First-principles data

orthorhombic Al3P2As [Pmn21]
functional: PET-OMat-S+D3(BJ) (machine-learned potential)
formation enthalpy: -0.52 eV atom⁻¹

tetragonal GeZrSi2O8 [I-4m2]
functional: SevenNet-0 (machine-learned potential)
formation enthalpy: -2.46 eV atom⁻¹